| formula | system | functional | remark | result |
|---|---|---|---|---|
| β-Si$_3$N$_4$(0001) termination carrying 6.0 NH$_2$ + 6.0 NH per nm² | C atom (in C4FeO4; bonded to O and Fe; one of 4 alike) of the adsorbed product of the step Fe(CO)5 → Fe(CO)4* + CO, coverage 0.67 per nm² | r2SCAN ΔSCF on r2SCAN+rVV10 geometries | not checked against measurements; the product may have lower forms | initial-state part of the C 1s shift (relative to C bonded to O and Fe in gaseous Fe(CO)5, a mean over 5 such atoms) -2.00 eV |
| amorphous In-Zn oxide (In:Zn = 1:1) | O atom (bonded to 3 In and 1 Zn; 2.86 Å from the defect) at interstitial H (charge +1; as a hydroxyl; nearest metals Zn at 2.3 Å, Zn at 2.3 Å, Zn at 2.6 Å, Zn at 2.9 Å and In at 3.0 Å) | LAK on r2SCAN geometries | such values missed their lab check; a learned potential made the glass | ¹⁷O NMR quadrupolar coupling parameter C_Q 2.27 MHz |